Simulation summary

At the r2SCAN+rVV10 level, one H2 molecule in Na2Si2O5 in the amorphous state (guest in the most stable position of one cell, its centre 2.32 Å from the nearest atom of the empty glass, nearest guest–host pair H–O at 2.33 Å) (remark: not checked against measurements; a learned potential made the glass) shows an E_sol (vs. free gas, < 0 if bound) of -0.14 eV and a zero-point correction to the dissolution energy of 0.11 eV.

At the r2SCAN+rVV10 on r2SCAN geometries level, a single interstitial Ir atom in a-Hf2Si2O5N2 (charge +2, Fermi level at the gap centre, ⟨lowest-energy site⟩ averaged over the simulation cells) (remark: not checked against measurements; a learned potential made the glass) shows an incorporation energy with respect to bulk Ir of 3.86 eV and a solution energy relative to a free Ir atom of -3.71 eV.

At the DD-PBE0 on r2SCAN geometries level, an extra Ge atom in amorphous AlN (charge +2, Fermi level at mid-gap, mean over cells' lowest sites) (remark: not checked against measurements; a learned potential made the glass) shows a solution energy relative to a free Ge atom of -1.88 eV.

According to HSE06 on r2SCAN geometries, an extra Rh atom in amorphous sp²-bonded BN (charge 0, mean over cells' lowest sites) (remark: not checked against measurements; the glass is a bond-switching model; the guest binds to a flaw of the glass in some cells; the glass settled further in some cells) has a solution energy relative to a free Rh atom of -3.75 eV.

At the PBEsol on r2SCAN geometries level, an extra Ru atom in amorphous La2Hf2O7 (charge -1, Fermi level at mid-gap, mean over cells' lowest sites) (remark: not checked against measurements; a learned potential made the glass) shows an incorporation energy with respect to bulk Ru of 4.18 eV and a solution energy relative to a free Ru atom of -3.59 eV.

At the RPBE on r2SCAN geometries level, a potassium-for-titanium substitution in RuTi in Pm-3m (remark: not checked against measurements; may not be converged with the cell's size) shows a defect formation energy of dissolved K, chemical potentials fixed by bulk K and bulk Ti of 6.71 eV.

At the DD-PBE0 on r2SCAN geometries level, Mg interstitial in amorphous SiOCN with an H content of 11% (charge +2, Fermi level at the gap centre, ⟨lowest-energy site⟩ averaged over the simulation cells) (remark: not checked against measurements; the glass is a bond-switching model) shows a solution energy relative to a free Mg atom of -1.43 eV.

According to r2SCAN on rescaled RPBE geometries, an iodine interstitial defect in Ni in Fm-3m (ferromagnetic, most favourable site, I supplied by gas-phase I2) (remark: not checked against measurements; the lowest interstitial has a host atom off its site, which may take a high barrier to reach; in the undisturbed crystal it would dissolve less, bind to vacancies more strongly and perhaps move faster; the small cell strains the interstitial, raising its energy; this functional tends to overestimate metals' moments) has a dissolution energy neglecting zero-point vibrations of 7.75 eV and an E_sol incl. RPBE ZPE of 7.77 eV.

According to PBEsol on r2SCAN geometries, a cadmium interstitial defect in NbSi2 in P6222 (remark: not checked against measurements; it pushes an atom of Si off its site) has an E_sol(Cd) vs. bulk Cd of 5.34 eV.

According to RPBE on r2SCAN geometries, a single interstitial Re atom in a-Ir45Ta55 (relaxed from the largest voids, site-averaged) (remark: not checked against measurements; a learned potential made the glass) has an incorporation energy with respect to bulk Re of 0.55 eV and an E_sol at the saddle point of the easiest hop, referenced to bulk Re of 2.04 eV.

According to optB86b-vdW on r2SCAN geometries, a magnesium-for-aluminum substitution in Ni2Al3 in P-3m1 (lowest-energy inequivalent site, rich limits bounded by the elemental phases or spontaneous vacancy formation, competing compounds not considered) (remark: not checked against measurements) has a solution energy of Mg under Ni-rich conditions, relative to bulk Mg of -0.02 eV and a solution energy of Mg under Al-rich conditions, relative to bulk Mg of 1.01 eV.

According to PBEsol on r2SCAN geometries, an extra Zn atom in amorphous Ni60Nb40 (relaxed from the largest voids, mean over sites) (remark: not checked against measurements; a learned potential made the glass) has an incorporation energy with respect to bulk Zn of 0.48 eV and an E_sol at the saddle point of the easiest hop, referenced to bulk Zn of 1.73 eV.